crystal, symmetry, case, method, calculated band gap [eV]
PtAu₅, Cmmm, -3.6% (100) biaxial strain, HISS, 0.0